Computed values

PBEsol predicts that Mg₂AlBiO₆ (R3, rhombohedral) has a calculated Eg^dir of 1.653 eV.

PBE0-1/3 gives C₂₈H₁₀F₈Te₄ (P2₁/c, monoclinic) a calculated Eg^dir of 3.022 eV.

HSE06 predicts that HfTi₂Fe₃Ir₃Ga₃ (Imm2, orthorhombic) has a calculated energy band gap of 1.2 eV.

GW (G0W0@r2SCAN) predicts that MgHg3S4 (R3m) (+2.4% biaxial strain in the (0001) plane) has a calculated energy band gap of 0.7 eV.

MACE-MPA-0 (machine-learned potential) gives LuTaSe₄ (P2/c, monoclinic) a lowest zone-center optical phonon frequency (negative if imaginary) of 21.98 cm^-1.

PBEsol gives Ge₂Si₁₁C (Imm2, orthorhombic) a mean atomic volume of 19 Å3/atom.

MACE-MPA-0 (machine-learned potential) predicts that CoPtNi₃Al₃ (P4mm, tetragonal) has an E_f of -0.5 eV/atom.

r2SCAN predicts that AgAlO₂ (P6₃/mmc, hexagonal) has an electron effective mass of 0.52 m_e.

r2SCAN gives Zr₂Pt₃Pd₃ (Pmmm, orthorhombic) an E_f of -1.0 eV/atom.

PET-OMat-S (machine-learned potential) gives V₂CoSn (Immm, orthorhombic) a mean atomic volume of 14 Å3/atom.

PBEsol gives Cs₂Mg₂KTlTe₄ (Cm, monoclinic) (under +4.5% shear between [100] and [010]) a harmonic average of the effective mass of holes over crystal directions of 0.671 m_e, a strain energy per atom of 3.065 meV atom⁻¹ and a shear component of the stress tensor of 0.535 GPa.

Stillinger-Weber (force field) predicts that hexagonal ZnSe (uniaxial [112̄0] strain of +1.5%) has a strain energy per atom of 1.231 meV atom⁻¹ and a uniaxial stress (tension positive) of 1.213 GPa.

LDA gives Y₂Sn (P4/nmm, tetragonal) (remark: doubtful: the average over energy may be far from the value at the Fermi level itself, and can even change the other way) a density of states N(E) averaged over approximately EF ± 0.2 eV of 0.796 states/eV per atom.

optPBE-vdW predicts that Au₅LaS₄ (P1̄, triclinic) (remark: doubtful: it includes the strain energy of another functional's geometry) has an E_f of -0.6 eV/atom.

PET-OMAD-S (machine-learned potential) predicts that Cu₄CdAl (C2/m, monoclinic) has a Hill-averaged shear modulus GH of 32.33 GPa, a Young's modulus (Voigt–Reuss–Hill average) of 89.12 GPa, a VRH Poisson's ratio of 0.379, a longitudinal wave velocity of the polycrystalline aggregate of 4.468 km/s, a vt (polycrystal) of 1.976 km/s and a Debye characteristic temperature from elastic data of 281.2 K.

r2SCAN+D3(BJ) gives N (Immm) an electron effective mass of 2.06 m_e.

vdW-DF gives PtAg₅ (C2/m, monoclinic) a density of states N(E) averaged over approximately EF ± 0.2 eV of 0.327 states/eV per atom.

PBEsol predicts that Pt₄Cu₃ (R3, rhombohedral) (uniaxial [11̄00] strain of -1%) has a mean atomic volume of 14 Å3/atom.

optB86b-vdW gives HfTiTa₂Si₈ (P2, monoclinic) a density of states N(E) averaged over approximately EF ± 0.4 eV of 0.280 states/eV per atom.

PBEsol+DMFT gives Fe₅Co₂Pt (I4̄m2, tetragonal) (remark: doubtful: the cells may differ in a second way, such as a distortion that only some of them made, so their differences needn't come from the stated change) a maximum PM-phase persistent d-shell moment of 2.274 μ_B and a largest instantaneous d-shell magnetic moment of 2.614 μ_B.

r2SCAN+D3(BJ) gives C₂H₂Cl₄ (P2₁/c, monoclinic) (pressurized to 1.5 GPa) a mean atomic volume of 16 Å3/atom.

rVV10 predicts that Ta₂W₃Ti₂ (R3̄m, rhombohedral) has a mean atomic volume of 17 Å3/atom.

PBE0 predicts that Cd₄S₂SeTe (P3m1, trigonal) (uniaxial [0001] strain of -1%) has a calculated energy band gap of 1.4 eV.

PET-OMat-S (machine-learned potential) gives Sn₂Ge₃Se₂Te₃ (R3̄m, rhombohedral) an elastic modulus C44 of 42.88 GPa, a VRH Poisson's ratio of 0.259, a longitudinal wave velocity of the polycrystalline aggregate of 3.656 km/s, a vt (polycrystal) of 2.086 km/s and a Debye characteristic temperature from elastic data of 228.9 K.

PBEsol+DMFT predicts that In₃VO₇ (R3m, rhombohedral) (-2% isotropic strain within the (0001) plane) has a calculated energy band gap of 4.2 eV.

PBEsol gives HgGaF₅ (Immm, orthorhombic) a harmonic average of the effective mass of holes over crystal directions of 1.655 m_e.

HSE06 predicts that C₃Si (Pmma, orthorhombic) (+4.5% isotropic strain within the (001) plane) has a calculated energy band gap of 1.6 eV.

r2SCAN predicts that Ti3IrNi3Si5 (R3m) (-1% biaxial strain in the (0001) plane) has an out-of-plane strain normal to (0001) of 0.919 %.

AM05 gives Nb₂W₄Mo₃ (P3̄m1, trigonal) a density of states N(E) averaged over approximately EF ± 0.2 eV of 0.486 states/eV per atom.

QSGW gives GaPbIO6 (P312) a calculated Eg^dir of 5.050 eV.

PBEsol predicts that RbZnBi (P4/nmm, tetragonal) (cell parameters taken from KZnBi) has a density of states N(E) averaged over approximately EF ± 0.2 eV of 0.115 states/eV per atom.

PBEsol+DMFT predicts that NiAu₂ (I4/mmm, tetragonal) has a maximum PM-phase persistent d-shell moment of 0.400 μ_B, a largest instantaneous d-shell magnetic moment of 1.008 μ_B and a QP mass enhancement of 2.255.